DFT results

At the r2SCAN level, the (010) surface of CaB5O7F3 in Cmc21 shows a specific surface energy of 0.37 J/m2.
At the HSE06 level, cadmium ferrite (CdFe₂O₄) shows a magnetization M of 0.00 Bohr magnetons per atom.